First-principles data

Crystal, System, Theory, Remark, Result
H interstitial at the coincidence-site interface between Si-terminated CoSi2(111) and N-terminated WC-type TaN(0001), "one impurity atom per 0.86 nm², near-coincidence match of 7:12 surface cells, in-plane rotation 10.9°, misfit accommodated by straining TaN -2.2% and -2.2%", RPBE, "the same calculation in r2SCAN missed its lab check; an idealized interface, with no sites tried inside the TaN; a lower structure may exist; the clean interface may be only metastable; the conductor would break within itself first; the fracture surfaces are metastable", "Rice-Wang change in work of separation per solute atom, solute on the CoSi2 fracture surface (negative if embrittling) -0.30 eV"
C_i at the tetragonal MoSi2(110)/N-terminated WC-type TaN(0001) coincidence-lattice interface, "one impurity atom per 0.71 nm², near-coincidence match of 4:9 surface cells, in-plane rotation 0.1°, misfit accommodated by straining TaN 2.8% and 2.5%", PBEsol, "the same calculation in r2SCAN missed its lab check; an idealized interface, with no sites tried inside the TaN; the fracture surfaces are metastable", "Rice-Wang change in work of separation per solute atom, solute on the TaN fracture surface (negative if embrittling) 1.67 eV"
S-doped Σ13 (510)[001] symmetric tilt grain boundary in fcc Cu, 1 solute atom per 0.98 nm², RPBE, only its sign in r2SCAN was checked against measurements, "solute-induced change in the work of separation per solute atom in the Rice-Wang model, lowest-energy site on either fracture surface (negative = embrittling) -1.57 eV"
substitutional Ti on the Ru site at the Σ3 (111)[1-10] symmetric tilt grain boundary of CsCl-type RuAl, 1 solute atom per 0.62 nm², r²SCAN, not checked against measurements; the fracture surfaces are metastable, "solute-induced change in the work of separation per solute atom in the Rice-Wang model, lowest-energy site on either fracture surface (negative = embrittling) -1.63 eV; change in work of separation per unit area (solute at its most stable site on either fracture surface) -0.42 J m-2; surface binding energy of the solute with respect to a substitutional site in bulk RuAl, most stable site on either fracture surface, negative for binding -2.31 eV"